PBE0-D3(BJ) on r²SCAN+rVV10 geometries predicts that one HF molecule in hydrogenated amorphous silicon carbonitride (a-SiCN:H, 39 at.% H, Si36N22C28H54 cell) (passing through a ring of 13 Si, 10 C and 3 N at one cell's bottleneck, centered 2 Å from the nearest atom of the glass before gas insertion, closest approach H to H 1.58 Å) (remark: not checked against measurements; the glass is a bond-switching model; for the intact gas, which may also react with the glass) has a barrier to permeation (highest point of the easiest path through the glass, relative to the free gas) of 0.06 eV and a barrier to diffusion (highest point of the easiest path through the glass, relative to the lowest site) of 0.73 eV.